Computed values

gaseous GeHCl2 (name: dichlorogermyl radical) was studied in binary-encounter-Bethe (BEB) theory on Hartree-Fock orbitals with an ωB97M-V threshold (remark: not checked against measurements), where its total ionisation cross section σ_ion for 10 eV electrons equals 0.0787 Å², its total ionisation cross section σ_ion for 12 eV electrons equals 0.297 Å², its total ionisation cross section σ_ion for 15 eV electrons equals 1.35 Å², its total ionisation cross section σ_ion for 20 eV electrons equals 3.85 Å², its total ionisation cross section σ_ion for 30 eV electrons equals 7.08 Å² and its total ionisation cross section σ_ion for 50 eV electrons equals 9.46 Å².
gaseous PH2(vinyl) (name: vinylphosphine) was studied in binary-encounter-Bethe (BEB) theory on Hartree-Fock orbitals with an ωB97M-V threshold (remark: not checked against measurements), where its total ionisation cross section σ_ion for 10 eV electrons equals 0.0444 Å², its total ionisation cross section σ_ion for 12 eV electrons equals 0.652 Å², its total ionisation cross section σ_ion for 15 eV electrons equals 1.75 Å², its total ionisation cross section σ_ion for 20 eV electrons equals 3.82 Å², its total ionisation cross section σ_ion for 30 eV electrons equals 6.73 Å² and its total ionisation cross section σ_ion for 50 eV electrons equals 8.87 Å².
Within binary-encounter-Bethe (BEB) theory on Hartree-Fock orbitals with an ωB97M-V threshold, gaseous SiH2BrI (name: bromoiodosilane) (remark: not checked against measurements) is found to have a total ionisation cross section σ_ion for 10 eV electrons of 0.0526 Å², a total ionisation cross section σ_ion for 12 eV electrons of 0.990 Å², a total ionisation cross section σ_ion for 15 eV electrons of 3.12 Å², a total ionisation cross section σ_ion for 20 eV electrons of 6.54 Å², a total ionisation cross section σ_ion for 30 eV electrons of 10.5 Å² and a total ionisation cross section σ_ion for 50 eV electrons of 12.9 Å².
Within binary-encounter-Bethe (BEB) theory on Hartree-Fock orbitals with an ωB97M-V threshold, gaseous WI5 (name: tungsten pentaiodide) (remark: not checked against measurements; its ionization threshold is unsure; Hartree-Fock's electronic state may differ from DFT's) is found to have a total ionisation cross section σ_ion for 10 eV electrons of 0.579 Å², a total ionisation cross section σ_ion for 12 eV electrons of 3.19 Å², a total ionisation cross section σ_ion for 15 eV electrons of 8.66 Å², a total ionisation cross section σ_ion for 20 eV electrons of 16.5 Å², a total ionisation cross section σ_ion for 30 eV electrons of 24.8 Å² and a total ionisation cross section σ_ion for 50 eV electrons of 29.5 Å².
gaseous GaMe2(OMe) (name: methoxodimethylgallium) was studied in binary-encounter-Bethe (BEB) theory on Hartree-Fock orbitals with an ωB97M-V threshold (remark: not checked against measurements), where its total ionisation cross section σ_ion for 10 eV electrons equals 0.0361 Å², its total ionisation cross section σ_ion for 12 eV electrons equals 0.381 Å², its total ionisation cross section σ_ion for 15 eV electrons equals 1.32 Å², its total ionisation cross section σ_ion for 20 eV electrons equals 4.19 Å², its total ionisation cross section σ_ion for 30 eV electrons equals 8.38 Å² and its total ionisation cross section σ_ion for 50 eV electrons equals 12.1 Å².
Within binary-encounter-Bethe (BEB) theory on Hartree-Fock orbitals with an ωB97M-V threshold, gaseous IrI(CO)3 (name: tricarbonyliodoiridium) (remark: not checked against measurements; Hartree-Fock's electronic state may differ from DFT's) is found to have a total ionisation cross section σ_ion for 10 eV electrons of 0.461 Å², a total ionisation cross section σ_ion for 12 eV electrons of 1.59 Å², a total ionisation cross section σ_ion for 15 eV electrons of 3.83 Å², a total ionisation cross section σ_ion for 20 eV electrons of 6.96 Å², a total ionisation cross section σ_ion for 30 eV electrons of 12.2 Å² and a total ionisation cross section σ_ion for 50 eV electrons of 16.5 Å².
gaseous SnMe3(vinyl) (name: trimethyl(vinyl)tin) was studied in binary-encounter-Bethe (BEB) theory on Hartree-Fock orbitals with an ωB97M-V threshold (remark: not checked against measurements), where its total ionisation cross section σ_ion for 10 eV electrons equals 0.0928 Å², its total ionisation cross section σ_ion for 12 eV electrons equals 0.886 Å², its total ionisation cross section σ_ion for 15 eV electrons equals 2.54 Å², its total ionisation cross section σ_ion for 20 eV electrons equals 6.72 Å², its total ionisation cross section σ_ion for 30 eV electrons equals 12.5 Å² and its total ionisation cross section σ_ion for 50 eV electrons equals 16.9 Å².
Within binary-encounter-Bethe (BEB) theory on Hartree-Fock orbitals with an ωB97M-V threshold, gaseous GeMe3(OMe) (name: methoxytrimethylgermane) (remark: not checked against measurements) is found to have a total ionisation cross section σ_ion for 10 eV electrons of 0.0782 Å², a total ionisation cross section σ_ion for 12 eV electrons of 0.422 Å², a total ionisation cross section σ_ion for 15 eV electrons of 1.57 Å², a total ionisation cross section σ_ion for 20 eV electrons of 5.16 Å², a total ionisation cross section σ_ion for 30 eV electrons of 10.6 Å² and a total ionisation cross section σ_ion for 50 eV electrons of 15.1 Å².
Within binary-encounter-Bethe (BEB) theory on Hartree-Fock orbitals with an ωB97M-V threshold, gaseous Si2Br6 (name: hexabromodisilane) (remark: not checked against measurements) is found to have a total ionisation cross section σ_ion for 10 eV electrons of 0.00716 Å², a total ionisation cross section σ_ion for 12 eV electrons of 0.555 Å², a total ionisation cross section σ_ion for 15 eV electrons of 4.42 Å², a total ionisation cross section σ_ion for 20 eV electrons of 11.8 Å², a total ionisation cross section σ_ion for 30 eV electrons of 20.6 Å² and a total ionisation cross section σ_ion for 50 eV electrons of 26.8 Å².
Within binary-encounter-Bethe (BEB) theory on Hartree-Fock orbitals with an ωB97M-V threshold, gaseous WH2Cl3 (name: trichlorodihydridotungsten) (remark: not checked against measurements; Hartree-Fock's electronic state may differ from DFT's; a structure keeps a stray imaginary mode) is found to have a total ionisation cross section σ_ion for 10 eV electrons of 0.118 Å², a total ionisation cross section σ_ion for 12 eV electrons of 0.355 Å², a total ionisation cross section σ_ion for 15 eV electrons of 1.42 Å², a total ionisation cross section σ_ion for 20 eV electrons of 5.00 Å², a total ionisation cross section σ_ion for 30 eV electrons of 9.69 Å² and a total ionisation cross section σ_ion for 50 eV electrons of 13.4 Å².
Within binary-encounter-Bethe (BEB) theory on Hartree-Fock orbitals with an ωB97M-V threshold, gaseous NbCl4(SMe) (name: tetrachloro(methanethiolato)niobium) (remark: not checked against measurements; Hartree-Fock's electronic state may differ from DFT's) is found to have a total ionisation cross section σ_ion for 10 eV electrons of 0.0497 Å², a total ionisation cross section σ_ion for 12 eV electrons of 0.455 Å², a total ionisation cross section σ_ion for 15 eV electrons of 2.46 Å², a total ionisation cross section σ_ion for 20 eV electrons of 7.80 Å², a total ionisation cross section σ_ion for 30 eV electrons of 14.9 Å² and a total ionisation cross section σ_ion for 50 eV electrons of 20.6 Å².
gaseous SiMe2(CF3) (name: dimethyl(trifluoromethyl)silicon) was studied in binary-encounter-Bethe (BEB) theory on Hartree-Fock orbitals with an ωB97M-V threshold (remark: not checked against measurements), where its total ionisation cross section σ_ion for 10 eV electrons equals 0.257 Å², its total ionisation cross section σ_ion for 12 eV electrons equals 0.522 Å², its total ionisation cross section σ_ion for 15 eV electrons equals 1.14 Å², its total ionisation cross section σ_ion for 20 eV electrons equals 3.23 Å², its total ionisation cross section σ_ion for 30 eV electrons equals 7.24 Å² and its total ionisation cross section σ_ion for 50 eV electrons equals 11.1 Å².
Within binary-encounter-Bethe (BEB) theory on Hartree-Fock orbitals with an ωB97M-V threshold, gaseous AlF(OH) (name: fluoro(hydroxo)aluminium) (remark: not checked against measurements) is found to have a total ionisation cross section σ_ion for 10 eV electrons of 0.161 Å², a total ionisation cross section σ_ion for 12 eV electrons of 0.411 Å², a total ionisation cross section σ_ion for 15 eV electrons of 0.772 Å², a total ionisation cross section σ_ion for 20 eV electrons of 1.70 Å², a total ionisation cross section σ_ion for 30 eV electrons of 3.32 Å² and a total ionisation cross section σ_ion for 50 eV electrons of 4.75 Å².
Within binary-encounter-Bethe (BEB) theory on Hartree-Fock orbitals with an ωB97M-V threshold, gaseous GeMe(OMe)3 (name: trimethoxy(methyl)germane) (remark: not checked against measurements) is found to have a total ionisation cross section σ_ion for 10 eV electrons of 0.00130 Å², a total ionisation cross section σ_ion for 12 eV electrons of 0.201 Å², a total ionisation cross section σ_ion for 15 eV electrons of 1.35 Å², a total ionisation cross section σ_ion for 20 eV electrons of 4.77 Å², a total ionisation cross section σ_ion for 30 eV electrons of 10.7 Å² and a total ionisation cross section σ_ion for 50 eV electrons of 16.3 Å².
Within binary-encounter-Bethe (BEB) theory on Hartree-Fock orbitals with an ωB97M-V threshold, gaseous SnHMe3 (name: hydridotrimethyltin) (remark: not checked against measurements) is found to have a total ionisation cross section σ_ion for 10 eV electrons of 0.0368 Å², a total ionisation cross section σ_ion for 12 eV electrons of 0.770 Å², a total ionisation cross section σ_ion for 15 eV electrons of 2.10 Å², a total ionisation cross section σ_ion for 20 eV electrons of 5.50 Å², a total ionisation cross section σ_ion for 30 eV electrons of 9.95 Å² and a total ionisation cross section σ_ion for 50 eV electrons of 13.2 Å².
gaseous GaH(NH2)2 (name: diamidohydridogallium) was studied in binary-encounter-Bethe (BEB) theory on Hartree-Fock orbitals with an ωB97M-V threshold (remark: not checked against measurements), where its total ionisation cross section σ_ion for 10 eV electrons equals 0.106 Å², its total ionisation cross section σ_ion for 12 eV electrons equals 0.474 Å², its total ionisation cross section σ_ion for 15 eV electrons equals 1.42 Å², its total ionisation cross section σ_ion for 20 eV electrons equals 3.15 Å², its total ionisation cross section σ_ion for 30 eV electrons equals 5.66 Å² and its total ionisation cross section σ_ion for 50 eV electrons equals 7.83 Å².